* Al3SbAs2 (P3m1), +6.75% [11-20]/[1-100] shear strain: LDA lowest q = 0 optical phonon frequency ν_opt (minus sign if imaginary) 51.80 cm^-1